First-principles data

compound	case	theory	remark	result
α-cristobalite SiO2(101) surface with 4.9 single silanol groups per nm²	C atom (in C4H13N2Zr; bonded to 3 H and N; C-N 1.44 Å) of the adsorbed product of the step O-Zr(NMe2)3* → O-ZrH(NMe2)2* + MeN=CH2 (earlier: Zr(NMe2)4 binds at O-H and loses NMe2 as HNMe2), coverage 0.61 per nm²	PBEsol ΔSCF on r2SCAN+rVV10 geometries	not checked against measurements; the product may have lower forms	carbon 1s core-level binding-energy shift relative to gas-phase TDMAZ C bonded to 3 H and N, averaged over 8 atoms 0.54 eV
bare tetragonal SrTiO3(001), TiO2-ended	ordered monolayer of the sulfonic acid C18H38O3S (R-SO3H → RSO3* + H*, R = octadecyl, H* on a surface anion), 2.2 molecules per nm², 2 per cell	optB88-vdW on rev-vdW-DF2 geometries	not checked against measurements	energy of reaction per attached molecule starting from the unfunctionalised substrate and the gas (negative if downhill) -4.67 eV
hydroxylated monoclinic ZrO2(-111), with 2.3 terminal OH, 2.3 bridging OH and 2.3 H2O per nm²	reaction O-H* + TiCl4 → O-TiCl3* + HCl (first ligand exchange), 1.33 nm² cell	HSE06-D3(BJ)//r2SCAN+rVV10	not checked against measurements; other bonds change too	reaction energy with reactants and products at infinite separation -1.60 eV; ΔE (separated reactants → adsorbed products, before desorption) -2.11 eV; ΔE_des (gaseous product) 0.51 eV
reaction Zr(N(CH3)2)3(Cp)* → Zr(N(CH3)2)2(Cp)* + N(CH3)2* on Si-terminated ZrSi2(021) (axes c < a < b)	-	r2SCAN+rVV10//rev-vdW-DF2	the same calculation in rev-vdW-DF2 missed its lab check	activation energy from the adsorbed reactant 0.39 eV; apparent activation barrier, referenced to the gas-phase reactant -1.13 eV
dimerized Si(100) slab (2×1 reconstruction, one terminal H per dimer atom)	those unreacted Si-H bonds that were held in place (7 per cell) around the step Si-H* + B2H6 → Si-B2H5* + H2, 1.2 nm² cell	finite-field PBEsol	not checked against measurements; each bond is taken as a local mode	summed IR stretch intensity (before the step, E ⊥ surface) 95 km/mol
amorphous HfO2 film on amorphous Al2O3	Hf atom (bonded to 7 O at 1.99 to 2.43 Å; 2.7 Å from the defect's centre; 1.0 Å into the amorphous HfO2 from the interface) at interstitial H (charge +1; 0.7 Å into the amorphous HfO2 from the interface) in a stack	PBEsol ΔSCF on HSE06 geometries	atoms' shifts narrowly missed their lab check; one small model of the interface; includes a wider rearrangement of the stack; the frozen core made Hf's shifts 21% too large in test molecules	Hf 4f binding energy shift with respect to the same atom without the defect 0.25 eV; Hf 4f core-level shift in the initial-state approximation, with respect to the same atom in the absence of the defect 0.25 eV; core-hole screening contribution to the Hf 4f shift with respect to the same atom in the absence of the defect 0.00 eV
reaction Pt(CH3)3(Cp)* → Pt(CH3)3* + (Cp)* on Si-terminated PtSi(011) (axes b < a < c) precovered with 15.8 Si per nm²	1.58 nm² cell	rev-vdW-DF2	the search may have missed a lower arrangement of the layer; DFT didn't follow the whole path	length of the breaking Pt-C bond in the transition state 2.27 angstrom; absolute value of the transition-state imaginary frequency, frozen slab 50 cm^-1; transition-state net Bader charge of the adsorbate -0.13 e; ZPE correction to Ea,fwd -0.01 eV
polar orthorhombic (Pca21) ZrO2 with Sc on 12.5% of the cation sites and compensating vacancies on 3.12% of the O sites	(001) film at 0% biaxial strain, one quasi-random Zr28Sc4O62 cell, uniform polarization reversal with oxygen crossing the cation planes, through Pbcm	HSE06 on r2SCAN+rVV10 geometries	not checked against measurements	activation barrier for ferroelectric switching 192.5 meV per formula unit